DFT results

r2SCAN+rVV10 gives a sheet of MgV2O2F8 (C2/m) (1 layer) a calculated smallest direct gap of 3.833 eV.
GGA-PBEsol gives HfFe4Ge2 (No. 136) (remark: without LO-TO splitting) a highest zone-center phonon of 360 cm-1.
HSE predicts that the (0 0 1) face of Au5In2 (No. 15) (15.0 Å film) has a calculated band gap of 0.0 eV.
rVV10 predicts that P substituting for Se (site 2 of 5) in Pt5SSe5Te4 (P3m1) (1 in 15) has a substitution energy of 0.2 eV.
r²SCAN predicts that a neutral H interstitial in BaAu3Ga2 (No. 191) (36-atom cell) has a largest shift of a host atom of 0.116 Å.
PBEsol+D3(BJ) predicts that the (0 0 1) face of BaTeO4 (No. 14) (6.8 Å film) (remark: doubtful: it includes the strain energy of another functional's geometry) has a surface energy of 0.7 J/m2.
sX-LDA gives HfTaIr6 (No. 225) a density of states within about 0.4 eV of the Fermi level of 0.382 states/eV per atom.
MACE-MPA-0 (machine-learned potential) gives a neutral Cl vacancy (site 2 of 3) in HMnCl3 (No. 2) (30-atom cell, from the pure elements) (remark: not the ground state; doubtful: it includes the strain energy of another functional's geometry) a formation energy of 3.0 eV.
r²SCAN predicts that Mo substituting for In in zinc-blende InP (F-43m) (1 in 16) (remark: doubtful: a missing or small moment may come from starting with too little spin, or none) has a net spin moment of the cell of 1 μB and a largest spin moment on one atom of 0.644 μB.
N12 predicts that a neutral Zn vacancy (site 2 of 3) in CdHg2Zn3Te6 (No. 8) (36-atom cell, from the pure elements) (remark: doubtful: it includes the strain energy of another functional's geometry) has a formation energy of 2.1 eV.
r²SCAN predicts that the (0 1 0) face of WRuO4 (No. 65) (10.3 Å film) has a mean distance to the nearest neighbour of 1.943 Å, a distance between the film's outermost nuclei of 9.488 Å and a shortest distance between two atoms of 1.918 Å.
r²SCAN predicts that the (1 0 0) face of Sn4GeTe5 (No. 79) (9.8 Å film) has a surface energy of 0.2 J/m2.
GGA-PBEsol gives RuBC (No. 38) (remark: doubtful: the cell and its end members may not have kept one structure) an energy of mixing from RuB2 and RuC2 in the Pmmn structure of 94.60 meV/atom.
HSE predicts that Al substituting for Te in Rb2TeCl2Br4 (I4/m) (1 in 4) has a calculated widest gap near the Fermi level of 2.854 eV and a calculated gap between filled and empty levels of 0.000 eV.
GGA-PBEsol gives the (100) surface of ScTiN (Pnma) (10.6 Å film) (remark: doubtful: the cells may differ in a second way, such as a distortion that only some of them made, so their differences needn't come from the stated change) a surface energy of 1.9 J/m2.
HISS gives the (1 0 0) face of BaPt2GeBi (No. 11) (19.1 Å film) a calculated band gap of 0.0 eV.
HSE gives a Hg dopant on a Ga site in ScAuGa (No. 187) (1 in 12) a density of states within about 0.4 eV of the Fermi level of 0.305 states/eV per atom.
r²SCAN gives Zn substituting for Ga in MgLa2Ga2 (P4/mbm) (1 in 12) a substitution energy of 0.7 eV.
r2SCANh predicts that a neutral In vacancy in Mg2InVO6 (R3) (40-atom cell) has a net spin moment of the cell of 3 μB and a largest spin moment on one atom of 0.630 μB.
mBJ predicts that BeO (No. 136) has a median energy of the optical transitions of 16.87 eV.
vdW-DF-C09 predicts that a Si dopant on a P site (site 2 of 2) in LiTiP2O7 (No. 4) (1 in 8) has a calculated widest gap near the Fermi level of 3.268 eV and a calculated gap between filled and empty levels of 0.000 eV.
r2SCAN+D3(BJ) predicts that an In dopant on a Sn site in ZrSnS3Se (No. 31) (1 in 4) has a substitution energy of 0.4 eV.
HSE gives the (1 1 0) face of CuBO2 (No. 122) (9.1 Å film) a surface energy of 0.4 J/m2.
r²SCAN predicts that the (0 1 0) face of Ba2PtSi (No. 38) (5.0 Å film) has a mean distance to the nearest neighbour of 2.738 Å, a distance between the film's outermost nuclei of 3.865 Å and a shortest distance between two atoms of 2.382 Å.
HISS gives the (1 0 0) face of ScPd4Au3 (No. 139) (6.1 Å film) a calculated band gap of 0.0 eV.
HSE predicts that a Br dopant on a F site in SrCaNF (No. 160) (1 in 13) has a calculated widest gap near the Fermi level of 2.825 eV and a calculated gap between filled and empty levels of 2.825 eV.
HSE gives the (0 1 0) face of CuGeO3 (No. 14) (10.1 Å film) an electron affinity of 4.9 eV.
r²SCAN predicts that Sr2Zn6In (No. 164) has a lattice constant a of 5.987 Å, a lattice constant c of 6.116 Å, a density of 5.968 g/cm³, a mean distance to the nearest neighbour of 2.767 Å and a mean distance from Sr to its 18 nearest neighbours of 3.477 Å.
SevenNet-l3i5 (machine-learned potential) predicts that the (1 0 1) face of VMo4Si3 (No. 140) (8.6 Å film) has a surface energy of 2.3 J/m2.
HSE gives LiBiF4 (I41/a) a calculated widest gap near the Fermi level of 6.256 eV and a calculated gap between filled and empty levels of 6.256 eV.
HSE predicts that the (010) surface of TiMo8 (C2/m) (6.6 Å film) has a work function of 4.7 eV.
BEEF-vdW predicts that the (010) surface of TaNbMo2 (Cmm2) (9.2 Å film) has a density of states within about 0.2 eV of the Fermi level of 0.883 states/eV per atom.